DFT results

Compound, Space group, Theory, Result
Pt₈PdY₃, "R3m, rhombohedral", r2SCAN, "ε1 at 633 nm -0.79; optical dielectric constant (imaginary part, 633 nm) 25"
ZrCuCsTeSe₂, "Cmcm, orthorhombic", r2SCAN+rVV10, ⟨V_Bader⟩(Cs) 37.7 Å^3; ⟨V_Bader⟩(Cu) 14.5 Å^3; ⟨V_Bader⟩(Zr) 14.0 Å^3; ⟨V_Bader⟩(Te) 36.8 Å^3; ⟨V_Bader⟩(Se) 35.2 Å^3
Bi₉Al₄Ba₇, "Pmmn, orthorhombic", r2SCAN+rVV10, closest Al–Bi contact distance 2.68 Å; closest Ba–Bi contact distance 3.37 Å
AlMnCrC, "P3̄m1, trigonal", r2SCAN, absorptive part ε2 of the interband dielectric function averaged from 800 to 2500 nm 26